Computed values

[DFT (PBEsol)] GeNiO3 (R-3, rhombohedral), (0001)-oriented surface, 9.1 Å thin film: CBM depth below vacuum = 4.64 eV
[hybrid DFT (HSE06)] S6Se2Sn3Ta, neutral S vacancy defect (site 6 of 6) in a sheet, 36-atom simulation cell: DOS within ~0.4 eV of E_F = 0.151 states/eV per atom
[vdW-DF3-opt1] Mo7V (P4/mmm, tetragonal), Ta substituting for vanadium, on 1 of 4 sublattice sites: DOS within ~0.4 eV of E_F = 0.579 states/eV per atom
[DFT (PBEsol)] Nb6TaMo4Ti (Immm): DOS within ~0.4 eV of E_F = 1.007 states/eV per atom, mixing energy relative to Nb6Mo5Ti and Nb6Ta5Ti in the Immm structure = 0.177 meV atom⁻¹
[hybrid DFT (HSE06)] ordered Mg0.5Zn0.5S0.75Se0.25 (R3m, rhombohedral), Al substituting for Zn (next to 4 S), on 1 of 8 sublattice sites (remark: doubtful: it includes the strain energy of another functional's geometry): energy of substitution = 1.30 eV
[DFT (PBEsol)] BiIn2LiSe2 (I-4m2, tetragonal): G_Hill = 13.11 GPa, modulus of elasticity (Hill average) = 34.64 GPa, elastic tensor component C11 = 62.49 GPa, elastic tensor component C12 = 21.96 GPa, elastic tensor component C13 = 26.86 GPa, elastic tensor component C33 = 31.60 GPa
[DFT (r2SCAN)] Ir2InGa (P4/mmm), Pb substituting for Ga, 1 in 8: DOS within ~0.4 eV of E_F = 0.296 states/eV per atom
[DFT (r2SCAN)] ordered ScAs0.5Sb0.5 (R-3m, rhombohedral): DOS within ~0.4 eV of E_F = 0.167 states/eV per atom
[DFT (PBEsol)] Co2PdSe4 (C2/m, monoclinic): DOS within ~0.4 eV of E_F = 0.667 states/eV per atom, G_Hill = 34.54 GPa, modulus of elasticity (Hill average) = 92.81 GPa, maximum phonon frequency at Γ (simulation cell) = 256.6 cm^-1, mixing energy relative to Pd3Se4 and Co3Se4 in the C2/m structure = -0.844 meV atom⁻¹, VRH Poisson's ratio = 0.344
[DFT (r2SCAN)] Ta2Zr (P6_3/mmc, hexagonal), Hf substituting for Ta (6-fold site), on 1 of 24 sublattice sites: DOS within ~0.4 eV of E_F = 1.452 states/eV per atom
[rVV10] AuF2 (Cmce), sheet, 2 layers: workfunction = 6.56 eV
[DFT (PBEsol)] AlLaMgPd2 (P4/nmm, tetragonal), (1 0 0)-oriented surface, 6.4 Å thin film: DOS within ~0.2 eV of E_F = 0.681 states/eV per atom
[DFT (PBEsol)] BaO6PdSb (P312, trigonal), neutral Pd self-interstitial, 27-atom simulation cell: DOS within ~0.4 eV of E_F = 0.109 states/eV per atom
[hybrid DFT (HSE06)] Pd2SbTe3 (P-3, trigonal), Sn substituting for Sb, on 1 of 6 sublattice sites: energy of substitution = -0.19 eV
[MS1] K2NiF4-type Ba2O4Sn, (1 0 0)-oriented surface, 4.2 Å thin film: VBM depth below vacuum = 4.22 eV
[hybrid DFT (HSE06)] BaK2S4Th (P2/m, monoclinic), neutral Ba vacancy defect, 32-atom simulation cell, with respect to the elemental phases (remark: doubtful: it includes the strain energy of another functional's geometry): defect formation enthalpy ΔH_f = 8.26 eV
[SCAN+rVV10] BeHg5Te6 (Cm), (010) surface, 13.5 Å film: VBM depth below vacuum = 5.04 eV
[EV93] Ag2Au6Ge (Cmmm, orthorhombic), (0 1 0)-oriented surface, 14.1 Å thin film: DOS within ~0.2 eV of E_F = 0.355 states/eV per atom
[PET-OMAD-S+D3(BJ) (machine-learned potential)] CaCs2S3SeZn2 (Cm, monoclinic): isotropic aggregate V_S = 2.204 km/s, Θ_D (elastic) = 249.1 K
[DFT-LDA] wurtz-stannite CdCu2Se4Si, As substituting for Cu, on 1 of 8 sublattice sites (remark: doubtful: it includes the strain energy of another functional's geometry): energy of substitution = 2.25 eV
[DFT (r2SCAN)] CN2Nb3 (Immm, orthorhombic), neutral C on the N site, 30-atom simulation cell, with respect to the elemental phases: defect formation enthalpy ΔH_f = 0.87 eV
[BEEF-vdW] CoIr2Mo (Cmcm, orthorhombic), neutral Co on the Ir site, 32-atom simulation cell: DOS within ~0.4 eV of E_F = 0.849 states/eV per atom, spin polarisation near the Fermi level = 5.69 %, total spin magnetic moment of the cell = 4.659 Bohr magnetons, maximum atom-resolved spin moment = 1.081 Bohr magnetons
[DFT (r2SCAN)] Al2CuPtTi2 (P-6m2, hexagonal), (11-20)-oriented surface, 8.7 Å thin film: workfunction = 4.72 eV
[DFT (r2SCAN)] WMo7 (R-3m), Mn substituting for Mo (site 1 of 3), 1 in 28: energy of substitution = 0.35 eV
[hybrid DFT (HSE06)] Zr2InAl (P4/mmm), neutral Al vacancy, 32-atom cell (remark: doubtful: the average over energy may be far from the value at the Fermi level itself, and can even change the other way): DOS within ~0.4 eV of E_F = 0.568 states/eV per atom
[DFT (PBEsol)] As3P2SbY6 (Cm, monoclinic): DOS within ~0.4 eV of E_F = 0.162 states/eV per atom, mixing energy relative to Y3PSb2 and Y3PAs2 in the P-3m1 structure = 11.04 meV atom⁻¹
[DFT-LDA] MgTi (P4/nmm, tetragonal), (1 0 1)-oriented surface, 13.7 Å thin film: DOS within ~0.2 eV of E_F = 0.796 states/eV per atom
[vdW-DF2] C2PS3Y6 (C2/m, monoclinic), (0 1 0)-oriented surface, 11.3 Å thin film: workfunction = 2.28 eV
[DFT (PBEsol)] Pd3Te4 (C2/m, monoclinic): DOS within ~0.4 eV of E_F = 0.498 states/eV per atom
[PET-OMat-S+D3(BJ) (machine-learned potential)] ordered Cs0.5Rb0.5SbS2 (C2, monoclinic): volume per atom = 33.7 A^3/atom
[HISS] NbBr2I2 (Immm): calculated largest eigenvalue gap in the neighborhood of the Fermi level = 2.105 eV, calculated E_gap (HOMO-LUMO) = 2.105 eV
[DFT (PBEsol)] Cd2HgTe3, (010)-oriented film, ~14 Å slab cut parallel to {110} of the cubic parent structure, with S occupying the outermost Te sites: VBM depth below vacuum = 5.24 eV